DFT results

Formula  System  Method  Remark  Result
Ni atom at the [1-100]-axis symmetric tilt grain boundary on the (11-21) plane of hcp Ru  on a Ru site at a distance of 3.2 Å from the grain boundary plane, 1 solute atom per 0.84 nm² of boundary  r2SCAN meta-GGA  this method missed its lab check  segregation energy relative to a substitutional site in bulk Ru (negative = favorable segregation) -0.11 eV
Zn at the coincidence interface of Ru(0001) with N-terminated TiN(111)  one solute atom per 1.01 nm², matched at 16:13 surface cells, rotated by 13.9°, TiN strained by 0.3% and 0.3%  GGA-PBEsol  not checked against measurements; an idealized interface, with no sites tried inside the TiN  E_seg,min (from a bulk Ru substitutional site, negative if bound) -0.84 eV